Computed values

ZrTi4 [I4/m], (110) surface, 13.9 Å film by r²SCAN -> work function 3.40 eV
α-OSn by TM -> near-Fermi-level density of states (DOS, window half-width ≈ 0.4 eV) 0.059 states/eV per atom
Cs2I4Te [I4/mmm, No. 139], (101) surface, film thickness 12.9 Å by HSE06 -> calculated bandgap 2.55 eV
Ba-Sr-Cu compound BaSr2Cu [R3m, No. 160], potassium atom occupying a strontium lattice site (site 2 of 2), 1 in every 14 substituted by mBEEF (remark: doubtful: it includes the strain energy of another functional's geometry) -> substitution energy E_sub 0.74 eV
Ca4Au5In [P4/mmm], neutral Au-on-Ca antisite (14-fold site), 40-atom cell by r²SCAN -> mean outward NN displacement Δr around the defect -0.069 Å, maximum host-atom displacement 0.139 Å
BiGeSbTe4 [C2/m, No. 12], two-dimensional structure, 2-layer by rev-vdW-DF2 -> electron effective mass m* 0.09 m_0
ordered Zr0.5Ti1.5VSi3 [Pm, No. 6] by r²SCAN+SOC -> near-Fermi-level density of states (DOS, window half-width ≈ 0.4 eV) 0.610 states/eV per atom
Fe5Al8 [I-43m], Ag substituting for Fe (13-fold site), 1 in 10 by r²SCAN -> cell parameter a 8.858 Å, average distance from the dopant site to its 13 nearest neighbors 2.797 Å, atomic volume change ΔΩ/Ω0 3.095 %
Au5AgGa [P4/mmm], neutral Ga-on-Ag antisite, 28-atom cell, from the pure elements by PBEsol -> formation energy -0.10 eV
ordered AlP0.75As0.125Sb0.125 [Amm2, No. 38], neutral arsenic on the phosphorus site (site 3 of 3), 32-atom supercell, referenced to the pure elements by PBEsol -> formation energy 0.25 eV
cadmium tin selenide Cd2SnSe4 [I-42m, No. 121], antimony atom occupying a selenium lattice site, 1 in every 20 substituted by PBEsol -> net spin magnetization integrated over the cell 1 μB, highest spin magnetic moment among all atomic sites 0.295 μB
potassium mercury telluride K2HgTe2 [Ibam, No. 72], bismuth atom occupying a tellurium lattice site, 1 in every 12 substituted by optPBE-vdW -> net spin magnetization integrated over the cell 1.001 μB, highest spin magnetic moment among all atomic sites 0.340 μB